First-principles data

crystal, case, functional, remark, result
"ZrO2 + 6.25 at.% Y (cation basis), orthorhombic Pbca, antipolar, with 1.56% of O sites empty to balance the dopant charge", "clamped to the polar phase's (001) plane at +2% biaxial strain, in its own lowest orientation, one quasi-random Zr30Y2O63 cell", HSE06 on r2SCAN+rVV10 geometries, not checked against measurements, "HOMO energy relative to the polar Pca2_1 film, anion-aligned -0.10 eV; conduction band edge relative to that of the polar Pca21 film, with levels aligned at the anions 0.06 eV"
"cerium-doped Hf0.5Zr0.5O2 in the polar Pca2_1 phase, Ce on 6.25% of cation sites", "(001) film at +1% biaxial strain, one quasi-random Hf15Zr15Ce2O64 cell", GGA-PBEsol, not checked against measurements, "mean static dielectric constant at fixed strain 26.7; εzz^S (static, z along the film normal) 27.3; average high-frequency dielectric constant ε∞ 5.50; static relative permittivity εr along the long axis a at constant strain 23.1; static dielectric tensor component ε22 at constant strain 29.7; εcc(0) at fixed strain, c being the polar axis 27.3"